First-principles data

L12 LuAl3 in Pm-3m by r²SCAN -> crystal density 5.89 g/cm^3, ΔE vs. competing phases -35 meV per atom, crystal binding energy relative to isolated atoms 4.22 eV per atom, electronic density of states at the Fermi level N(EF) 0.30 per eV per atom
K4(O2)Br2 in I4/mmm by r2SCAN+rVV10 -> crystal density 2.63 g/cm^3, ΔE vs. competing phases 16 meV per atom, crystal binding energy relative to isolated atoms 3.13 eV per atom
Ag3Au3Ge10P12 in R3m by r2SCAN+rVV10 -> crystal density 6.14 g/cm^3, ΔE vs. competing phases 25 meV per atom, crystal binding energy relative to isolated atoms 3.78 eV per atom
YAsO3 in P2_1/c by r2SCAN+rVV10 -> crystal density 5.35 g/cm^3, ΔE vs. competing phases -3 meV per atom, crystal binding energy relative to isolated atoms 5.91 eV per atom
Cr3MoO6 in R3 by r²SCAN -> crystal density 5.72 g/cm^3, ΔE vs. competing phases 56 meV per atom, crystal binding energy relative to isolated atoms 5.56 eV per atom
Mg3Cd5SbN in P4mm by r²SCAN -> crystal density 6.70 g/cm^3, ΔE vs. competing phases 55 meV per atom, crystal binding energy relative to isolated atoms 2.10 eV per atom, electronic density of states at the Fermi level N(EF) 0.21 per eV per atom
PbSn2Ge2Te3SeS in R3m by r2SCAN+rVV10 -> crystal density 6.46 g/cm^3, crystal binding energy relative to isolated atoms 3.40 eV per atom
fully lithiated graphite (LiC6) by r²SCAN -> crystal density 2.22 g/cm^3, ΔE vs. competing phases 2 meV per atom, crystal binding energy relative to isolated atoms 6.78 eV per atom, electronic density of states at the Fermi level N(EF) 0.15 per eV per atom
Lu3Sc2Ge3 (lutetium scandium germanide) in P6_3/mcm by GGA-PBEsol -> crystal density 8.25 g/cm^3, ΔE vs. competing phases -7 meV per atom, electronic density of states at the Fermi level N(EF) 0.56 per eV per atom
rock-salt indium arsenide by r²SCAN -> crystal density 6.86 g/cm^3, ΔE vs. competing phases 241 meV per atom, crystal binding energy relative to isolated atoms 2.78 eV per atom, electronic density of states at the Fermi level N(EF) 0.58 per eV per atom [experiment: InAs (F-43m): density = 5.5 g/cm³ (solid at its melting point), cohesive energy = 144.3 kcal/mol]
Cd4Te3S in Pmm2 by r2SCAN+rVV10 -> crystal density 5.62 g/cm^3, ΔE vs. competing phases 21 meV per atom, crystal binding energy relative to isolated atoms 2.55 eV per atom
LaMo2Si2C in P4/mmm by r²SCAN -> crystal density 6.74 g/cm^3, ΔE vs. competing phases -41 meV per atom, crystal binding energy relative to isolated atoms 5.87 eV per atom, electronic density of states at the Fermi level N(EF) 0.46 per eV per atom